Q: What does the study of a defect (r²SCAN, against HSE06's band edges) give for an iron interstitial in antiferroelectric PbZrO<sub>3</sub>?
A: The defect formation energy at mid-gap under the most favorable growth conditions is 1.54 eV and the formation energy of the interstitial with the Fermi level at midgap, referenced to the pure element is 1.05 eV.